Crystal, System, Theory, Remark, "Reaction energy per O atom for H2O(g) → O* + H2(g), negative if exothermic [eV]"
O/Rh(111) adlayer, oxygen coverage 14.2 nm⁻², r²SCAN+rVV10 on rescaled rev-vdW-DF2 geometries, the same calculation in rev-vdW-DF2 missed its lab check on pure metals; the slab may have a lower magnetic state, 0.86